Computed values

Calculations on the (110) surface of Ca5Zn4Ga (P4/mmm) (10.2 Å film) with HSE yield a work function of 3.07 eV.

Calculations on the (11-20) facet of Zr2TiN (P63/mmc) (4.8-Å-thick slab) with DFT-LDA yield a work function of 3.42 eV.

Calculations on ZrPt2S2Se4 (Cm) with rVV10 (remark: without LO-TO splitting) yield a highest optical phonon frequency at Γ of 341 cm⁻¹.

With DFT-LDA, we obtain for Cs3TlCd2Ti2O8 (P-4) (remark: doubtful: it includes the strain energy of another functional's geometry) a formation energy from the elements of -2.14 eV atom⁻¹.

Calculations on TiIrPdCu (F-43m) with r²SCAN yield a density of states within about 0.4 eV of the Fermi energy of 0.359 states/eV per atom.

With r²SCAN, we obtain for the (10-11) facet of Ta7Ir6 (R-3m) (4.5-Å-thick slab) a surface energy of 2.96 J m-2.

Calculations on the (001) surface of Pd2Ni (I4/mmm) (21.8 Å film) with HSE yield a density of states within about 0.2 eV of the Fermi energy of 0.303 states/eV per atom, an electron spin polarization in an energy window around E_F of -30.49 % and a largest on-site spin moment of 1.351 μ_B.

Calculations on the (101) facet of RaCd2P2 (I4/mmm) (12.2-Å-thick slab) with GGA-PBEsol yield a surface energy of 0.66 J m-2.

Calculations on the (11-20) facet of 211 MAX phase Ta2AlC (6.1-Å-thick slab) with r²SCAN (remark: doubtful) yield a density of states within about 0.2 eV of the Fermi energy of 0.461 states/eV per atom.

Calculations on the (100) surface of Y2Au2Bi (P4/mbm) (7.9 Å film) with HSE yield a density of states within about 0.2 eV of the Fermi energy of 0.632 states/eV per atom.

With r2SCAN+rVV10+SOC, we obtain for the (100) facet of Ca2Pd3 (P4/mbm) (7.0-Å-thick slab) a computed VBM–CBM gap of 0.00 eV.

With GGA-PBEsol, we obtain for a Zr_V center in V2CrB6 (P6/mmm) (sublattice concentration 1/12) a density of states within about 0.4 eV of the Fermi energy of 0.443 states/eV per atom, an electron spin polarization in an energy window around E_F of 9.54 % and a largest on-site spin moment of 1.080 μ_B.